Simulation summary

amorphous SiO2 with a surface OH concentration of 4.1 × 10¹⁴ cm⁻², etch step (*O)2SiF2 + HF(g) + HF(g) → (*O)SiF3 + *OH + HF(g) (HF breaking the Si-O back bond, with a second HF as the proton's relay; once the site has reacted with 1 HF), initial bond lengths at one Si site: Si–F 1.57 and 1.58 Å, Si–O 1.59 and 1.61 Å, cell area 1.45 nm² | r2SCAN+rVV10 (remark: one patch of a glass that a learned potential made; one site of one small amorphous model; the surface is metastable, as it has a lower form) | Bader charge of the reacting Si atom at the transition state 3.38 e | Bader charge of the reacting O atom at the transition state -1.60 e